monoclinic H4N2SZn (#4) | PET-OMAD-S (machine-learned potential) | volume per atom: 9.9 Å³ per atom
hexagonal CW (#187), (0001) plane strained biaxially by +3% | DFT-PBEsol | N(E) within ~0.2 eV of E_F: 0.174 states/eV per atom | mean Fermi velocity ⟨v_F⟩: 4.939 10⁵ m/s | strain energy per atom: 49.44 meV per atom | direction-averaged in-plane stress σ_ip (positive for tension): 23.80 GPa
tetragonal potassium manganese chloride (K3Mn2Cl7) (#139) | DFT-PBE | net spin moment: 0.83 μB per atom
NbPtSe2Te2 (P2/m) | PBE+D3(BJ) | density ρ: 8.317 g/cm3 | mean distance to the closest neighbouring atom: 2.615 angstrom | a: 5.832 angstrom | lattice constant b: 3.683 angstrom | cell parameter along the c axis: 6.517 angstrom | angle between the a and c axes of the conventional cell: 90.09 deg